First-principles data

Formula & Symmetry & Case & Functional & Result \\
\hline
Sn5Ge5Si2 & P3m1 & Pb substituting for Ge (site 1 of 5), 1 in 15 & DFT (PBEsol) & calculated gap between filled and empty levels 0.000 eV \\
fluorite calcium fluoride & - & point defect Co$_\text{Ca}$, 1/8 substitution & DFT-LDA & net spin moment of the cell 3 μB; largest spin moment on one atom 2.760 μB \\
RhZn2Ga & P63/mmc & (11-20) surface, 10.4 Å film & r²SCAN+SOC & work function 4.6 eV \\
CaNi$_2$Ga & P6$_3$/mmc & (10-10) face, film thickness 10.6 Å & DFT (PBEsol) & surface energy 1.8 J/m2 \\
hcp elemental silver & P6$_3$/mmc & - & DFT (PBEsol) & density of states within about 0.4 eV of the Fermi level 0.277 states/eV per atom \\
RhPS & P213 & - & DFT (PBEsol) & volume 15 Å³/atom \\
Cu$_3$Al & P3m1 & (11-20) face, film thickness 5.3 Å & DFT (PBEsol) & surface energy 1.6 J/m2 \\
SrZn$_2$Al$_5$ & Immm & point defect Tl$_\text{Al}$ (7-fold site), 1/20 substitution & HSE06 hybrid DFT & density of states within about 0.4 eV of the Fermi level 0.223 states/eV per atom \\